First-principles data

With r2SCAN meta-GGA, we obtain for a Ga atom (bonded to 5 O; 3.45 Å from the defect) at an O vacancy holding one H (charge -1; as H on metal; the missing O was bonded to 2 Ga and 1 Zn; nearest metals In at 2.0 Å, In at 2.1 Å, In at 2.4 Å, Ga at 2.8 Å and Ga at 3.5 Å) in amorphous InGaZnO4 (remark: not checked against measurements; a learned potential made the glass; it may ionize in a larger cell; metals trap two of the electrons, and in HSE06 such forms are almost never as stable as charge +1; without the cell's charged background, about 0.2 eV higher per unit of positive charge; with the core hole its sign may differ) an initial-state contribution to the Ga 1s binding energy shift from the average over Ga atoms in the defect-free film of -0.07 eV and a change in the atom's initial-state Ga 1s binding energy on introducing the defect of -0.12 eV.